{"compound": "Cs3TeO3F3", "space_group": "R3", "system": "N on the O site, 1 in every 9 substituted", "method": "r2SCAN+D3(BJ)-ATM", "remark": "doubtful: it includes the strain energy of another functional's geometry", "substitution energy E_sub [eV]": 4.94}
{"compound": "Ta2Si", "space_group": "I4/mcm", "system": "Al substituting for Ta, 1 in 16", "method": "optB88-vdW", "N(E) within ~0.4 eV of E_F [states/eV per atom]": 0.565}
{"compound": "YMnGeO5", "space_group": "P-1", "system": "Al on the Ge site, 1 in every 4 substituted", "method": "r2SCAN+rVV10", "remark": "doubtful: it includes the strain energy of another functional's geometry", "substitution energy E_sub [eV]": -2.98}
{"compound": "Ni4Cu3", "space_group": "I4/mmm", "system": "neutral Ni vacancy (site 2 of 2), 35-atom cell", "method": "r2SCAN", "average outward breathing displacement of the defect's nearest neighbours [Å]": -0.026, "largest displacement of a host atom [Å]": 0.050}
{"compound": "SrCaMgP2", "space_group": "Cmc21", "method": "r2SCAN", "formation energy per atom [eV atom⁻¹]": -1.27}
{"compound": "K2ZnO2", "space_group": "Ibam", "method": "HSE06", "calculated widest gap in the density of states around E_F [eV]": 3.718, "calculated energy separation between the highest filled and lowest empty states [eV]": 3.718}
{"compound": "Co-Al compound Co2Al3", "space_group": "I4/mmm", "system": "(001) face, d_slab = 14.1 Å", "method": "PBEsol", "work function Φ [eV]": 3.52}
{"compound": "CaAu4Al8Si", "space_group": "P4mm", "system": "Ag substituting for Au (site 4 of 4), 1 in 8", "method": "r2SCAN", "remark": "doubtful", "N(E) within ~0.4 eV of E_F [states/eV per atom]": 0.254}
{"compound": "Mg-Sc-Cu compound Mg2ScCu9", "space_group": "C2/m", "system": "neutral Cu antisite on the Mg site, supercell of 36 atoms", "method": "r2SCAN", "average outward breathing displacement of the defect's nearest neighbours [Å]": -0.034, "largest displacement of a host atom [Å]": 0.214}
{"compound": "Ir2Al8Ge (iridium aluminum germanide)", "space_group": "C2/m", "system": "(010) face, d_slab = 21.4 Å", "method": "r2SCAN", "N(E) within ~0.2 eV of E_F [states/eV per atom]": 0.284}
{"compound": "FeGaGe", "space_group": "Fddd", "method": "HSE03", "N(E) within ~0.4 eV of E_F [states/eV per atom]": 0.383, "spin polarisation in the vicinity of the Fermi level [%]": -16.04, "maximum local spin moment [μ_B]": 2.643}
{"compound": "Mg-La-Pt-Al compound MgLaPt2Al2", "space_group": "P-3m1", "system": "Cd on the Mg site, 1 in every 6 substituted", "method": "vdW-DF-C09", "remark": "doubtful: it includes the strain energy of another functional's geometry", "substitution energy E_sub [eV]": 0.34}
{"compound": "Mg2TaN3 (magnesium tantalum nitride)", "space_group": "C2/m", "system": "Zr on the Ta site, 1 in every 6 substituted", "method": "MACE-MPA-0 (machine-learned potential)", "substitution energy E_sub [eV]": 0.06}
{"compound": "Li3BaTa4O12 (lithium barium tantalum oxide)", "space_group": "Im-3", "method": "r2SCAN", "remark": "doubtful: the average over energy may be far from the value at the Fermi level itself, and can even change the other way", "N(E) within ~0.4 eV of E_F [states/eV per atom]": 0.139}
{"compound": "Co-Pt-Cu compound CoPt3Cu2", "space_group": "Pmm2", "method": "PBEsol", "K_0 [GPa]": 226}
{"compound": "TaMoReS6", "space_group": "Cm", "system": "sheet, 2 layers", "method": "LDA", "calculated minimum vertical band gap [eV]": 1.234}
{"compound": "RaIrPtSe6 (radium iridium platinum selenide)", "space_group": "P312", "method": "HSE06", "N(E) within ~0.4 eV of E_F [states/eV per atom]": 0.547}
{"compound": "Al3P2Sb", "space_group": "Imm2", "system": "(100) face, d_slab = 12.1 Å", "method": "HSE06", "calculated minimum vertical band gap [eV]": 1.679}
{"compound": "NiNb2S6 (nickel niobium sulfide)", "space_group": "C2/m", "system": "neutral interstitial Ni, supercell of 27 atoms", "method": "HSE06", "N(E) within ~0.4 eV of E_F [states/eV per atom]": 0.111, "spin polarisation in the vicinity of the Fermi level [%]": -8.82, "M_tot per cell [μ_B]": 1.006, "maximum local spin moment [μ_B]": 0.966}
{"compound": "HfRh6Si4 (hafnium rhodium silicide)", "space_group": "P-6m2", "system": "Ir on the Rh site (5-fold site), 1 in every 18 substituted", "method": "vdW-DF3-opt2", "N(E) within ~0.4 eV of E_F [states/eV per atom]": 0.406}
{"compound": "HfSnS2Te2", "space_group": "P3m1", "system": "neutral Te antisite on the S site (site 1 of 4), 36-site supercell, all Δμ = 0 relative to the elemental phases", "method": "PET-MAD-S 1.6 (machine-learned potential)", "remark": "doubtful: it includes the strain energy of another functional's geometry", "defect formation enthalpy ΔH_f [eV]": 1.05}
{"compound": "SrRuGe3 (strontium ruthenium germanide)", "space_group": "I4mm", "system": "(100) face, d_slab = 6.6 Å", "method": "PBEsol", "work function Φ [eV]": 3.93}
{"compound": "TlInTiF6", "space_group": "Cm", "system": "Cl substituting for F (site 3 of 4), 1 in 24", "method": "PBEsol", "substitution energy E_sub [eV]": 2.09}
{"compound": "Mg-La-Al compound MgLa3Al2", "space_group": "P-3m1", "system": "(10-10) face, d_slab = 9.3 Å", "method": "HSE06", "N(E) within ~0.2 eV of E_F [states/eV per atom]": 0.662}